Computed values

With GGA-PBEsol, we obtain for a neutral Co vacancy (site 1 of 3) in Co5PdNi6 [Cmmm] (36-atom cell, from the pure elements) a ΔEf of 1.89 eV. Calculations on a neutral iridium vacancy (site 2 of 3) in orthorhombic Ir5In3 [Cmmm] (32-atom simulation cell, In-rich chemical potentials) with PET-OMat-S (machine-learned potential) yield a ΔEf of 0.33 eV. Calculations on a neutral palladium vacancy (next to 8 Pd and 4 Ti) in tetragonal TiPd6Bi [P4/mmm] (relative to the pure elements, supercell of 32 atoms) with GGA-PBEsol yield a ΔEf of 2.03 eV. Calculations on a neutral platinum self-interstitial in tetragonal Pt5GaP [P4/mmm] (relative to the pure elements, supercell of 28 atoms) with HSE (remark: doubtful: it includes the strain energy of another functional's geometry) yield a ΔEf of 3.28 eV. Calculations on a neutral iron-on-aluminum antisite (site 2 of 2) in tetragonal TiMnFe2Ir2Al2 [P-4m2] (relative to the pure elements, supercell of 32 atoms) with PET-OMat-S (machine-learned potential) yield a ΔEf of 1.90 eV. With MS0, we obtain for a neutral selenium vacancy (site 3 of 4) in trigonal HfPt2S2Se4 [P3m1] (relative to the pure elements, supercell of 36 atoms) (remark: doubtful: it includes the strain energy of another functional's geometry) a ΔEf of 1.99 eV. With HSE, we obtain for a neutral Pd vacancy in LaPdAgSn2 [P4/nmm] (30-atom cell, from the pure elements) (remark: doubtful: it includes the strain energy of another functional's geometry) a ΔEf of 1.81 eV. With MACE-MPA-0+D3(BJ) (machine-learned potential), we obtain for a neutral arsenic vacancy in monoclinic CaSnAs2O8 [C2/m] (relative to the pure elements, supercell of 48 atoms) a ΔEf of 7.69 eV. Calculations on a neutral Rb vacancy in RbKSe5 [Cm] (28-atom cell, from the pure elements) with DFT-LDA (remark: doubtful: it includes the strain energy of another functional's geometry) yield a ΔEf of 3.49 eV. Calculations on a neutral platinum vacancy (site 4 of 4) in tetragonal Mg2Pt9Ga [P4/mmm] (relative to the pure elements, supercell of 24 atoms) with r²SCAN-L (remark: doubtful: it includes the strain energy of another functional's geometry) yield a ΔEf of 0.84 eV. With DFT-LDA, we obtain for a neutral gallium vacancy (site 2 of 2) in monoclinic Ga3Al4N7 [C2/m] (relative to the pure elements, supercell of 42 atoms) (remark: doubtful: it includes the strain energy of another functional's geometry) a ΔEf of 4.77 eV. Calculations on a neutral copper vacancy (next to 8 Cu) in trigonal RuNiCu9Al [P3m1] (relative to the pure elements, supercell of 36 atoms) with r²SCAN yield a ΔEf of 1.03 eV.